Calculated properties

* rhombohedral ZnCdSn2O6 [R3, #146]: DFT-LDA (remark: doubtful: it includes the strain energy of another functional's geometry) energy relative to the composition-weighted average of CdSnO3 and ZnSnO3 in their R3c forms 13.18 meV per atom